First-principles data

diamond cubic Si in Fd-3m, substitutional Ga atom adjacent to a Mn interstitial, charge 0, spin 2, about Cs symmetry, nucleus: Si with 4 Si at 2.33 to 2.36 Å, 4.82 Å from the atom with the most spin, mean of 2 alike; hybrid DFT (HSE06); net unpaired spin inside the atomic Voronoi polyhedron: 0.015 electrons; integrated s spin density inside the atomic PAW sphere: 0.002 electrons; l = 1 component of the spin population in the atom's PAW sphere: 0.008 electrons
HfO2 in Pca21, Y at the Hf position, charge 0, spin 1/2, about C1 symmetry, nucleus: Hf with 7 O at 2.03 to 2.25 Å, 2.25 Å from the atom with the most spin; PBEsol on HSE06 geometries (remark: a lower, rearranged state exists; the defect's images may have set the spin's place; the electron may be partly the host's own); net unpaired spin inside the atomic Voronoi polyhedron: -0.004 electrons
zincblende Si0.5Ge0.5 in F-43m, Cr interstitial, an ordered alloy, charge +1, spin 5/2, about Td symmetry, nucleus: Ge with 4 Si at 2.40 to 2.46 Å and 1 Cr at 2.82 Å, 2.82 Å from the atom with the most spin, mean of 6 alike; r2SCAN on HSE06 geometries; net unpaired spin inside the atomic Voronoi polyhedron: 0.051 electrons
cubic diamond (C), substitutional Ru atom, charge -1, spin 1/2, about C3v symmetry, nucleus: Ru with 12 C at 1.81 to 2.58 Å, part of the defect and with the most spin; DD-PBE0 on HSE06 geometries; net unpaired spin inside the atomic Voronoi polyhedron: 0.301 electrons
zincblende GaAs in F-43m, Ta interstitial, charge +2, spin 3/2, about Td symmetry, nucleus: Ta with 4 Ga at 2.67 to 2.68 Å and 6 As at 2.84 Å, part of the defect and with the most spin; r2SCAN on HSE06 geometries; net unpaired spin inside the atomic Voronoi polyhedron: 1.782 electrons
4H-SiC, Hg at the Si position, 4H polytype, charge -1, spin 1/2, on the hexagonal site of Si, about C1 symmetry, nucleus: Si with 4 C at 1.85 to 1.90 Å, 5.01 Å from the atom with the most spin; DD-PBE0 on HSE06 geometries; net unpaired spin inside the atomic Voronoi polyhedron: 0.015 electrons
ordered Hf0.5Zr0.5O2 in Pc, Ag at the Hf position, polar orthorhombic phase, Hf and Zr in alternate (001) planes, charge +1, spin 1, about C1 symmetry, nucleus: Zr with 7 O at 2.02 to 2.26 Å, 4.37 Å from the atom with the most spin; PBEsol on HSE06 geometries (remark: a lower, rearranged state exists); net unpaired spin inside the atomic Voronoi polyhedron: -0.009 electrons
Si2N2O in Cmc21, C at the N position adjacent to P at the Si position, charge +1, spin 1/2, about C1 symmetry, nucleus: Si with 1 O at 1.69 Å and 3 N at 1.71 Å, 4.29 Å from the atom with the most spin; hybrid DFT (HSE06); net unpaired spin inside the atomic Voronoi polyhedron: 0.002 electrons; l = 1 component of the spin population in the atom's PAW sphere: 0.001 electrons; integrated d spin density inside the atomic PAW sphere: 0.001 electrons
monoclinic ZrO2 in P21/c, Nb on Zr's site next to Y on Zr's site, charge -1, spin 1/2, about C1 symmetry, nucleus: Zr with 7 O at 2.05 to 2.28 Å, 3.42 Å from the atom with the most spin; DD-PBE0 on HSE06 geometries; net unpaired spin inside the atomic Voronoi polyhedron: 0.008 electrons
zircon-type HfSiO4, F at the O position adjacent to Ti at the Hf position, charge 0, spin 1/2, about Cs symmetry, nucleus: F with 1 Si at 1.65 Å and 1 Hf at 2.23 Å, part of the defect, 2.77 Å from the atom with the most spin; r2SCAN on HSE06 geometries; net unpaired spin inside the atomic Voronoi polyhedron: 0.019 electrons
anatase TiO2, N at the O position adjacent to Y at the Ti position, charge -1, spin 1/2, about C2v symmetry, nucleus: Y with 5 O at 2.12 to 2.24 Å and 1 N at 2.34 Å, part of the defect, 2.34 Å from the atom with the most spin; PBEsol on HSE06 geometries (remark: this charge is never the stable one); net unpaired spin inside the atomic Voronoi polyhedron: 0.009 electrons
hexagonal La2O3, Zn at the La position, charge 0, spin 1/2, about Cs symmetry, nucleus: La with 7 O at 2.32 to 2.84 Å, 5.28 Å from the atom with the most spin, mean of 2 alike; hybrid DFT (HSE06) (remark: a lower, rearranged state exists); net unpaired spin inside the atomic Voronoi polyhedron: 0.000 electrons
beta-Si3N4 in P63/m, Bi at the Si position, charge -2, spin 1/2, about Cs symmetry, nucleus: Si with 4 N at 1.67 to 1.78 Å, 3.46 Å from the atom with the most spin, mean of 2 alike; hybrid DFT (HSE06); net unpaired spin inside the atomic Voronoi polyhedron: 0.006 electrons; l = 1 component of the spin population in the atom's PAW sphere: 0.002 electrons; integrated d spin density inside the atomic PAW sphere: 0.001 electrons
rutile SnO2, Sb at the Sn position adjacent to a Sn vacancy, charge -2, spin 1/2, about C1 symmetry, nucleus: Sn with 6 O at 1.94 to 2.10 Å, 4.73 Å from the atom with the most spin; PBEsol on HSE06 geometries (remark: not fully relaxed); net unpaired spin inside the atomic Voronoi polyhedron: 0.000 electrons
alpha-quartz SiO2, Zr at the Si position adjacent to a Na interstitial, charge 0, spin 1/2, about C1 symmetry, nucleus: Zr with 4 O at 1.97 to 2.06 Å, part of the defect and with the most spin; hybrid DFT (HSE06) (remark: this charge is never the stable one); net unpaired spin inside the atomic Voronoi polyhedron: 0.685 electrons; integrated s spin density inside the atomic PAW sphere: 0.082 electrons; l = 1 component of the spin population in the atom's PAW sphere: -0.002 electrons; integrated d spin density inside the atomic PAW sphere: 0.439 electrons; f-projected spin magnetization within the atom's PAW sphere: 0.001 electrons
Ge-I, Cr interstitial, at the measured lattice, charge +1, spin 5/2, about Td symmetry, nucleus: Ge with 4 Ge at 2.45 Å, 6.19 Å from the atom with the most spin, mean of 12 alike; r2SCAN on HSE06 geometries; net unpaired spin inside the atomic Voronoi polyhedron: 0.004 electrons